With r²SCAN, we obtain for MoNi6Ti in Pmm2, No. 25 an avg. Im ε_inter for λ from 800 to 2500 nm of 44.

Calculations on BiC2InSc4 in P-6m2, No. 187 with r²SCAN yield a N(EF) of 0.38 per eV per atom.

With r²SCAN with spin–orbit coupling, we obtain for CsO8S2V in P-3, No. 147 a mL(V) with spins along the c direction of -0.029 Bohr magnetons and a μ_orb of V (spins ∥ a) of -0.036 Bohr magnetons.

With HSE, we obtain for K3Pb2Se6U in C2/m, No. 12 a calculated minimum direct band gap of 1.91 eV.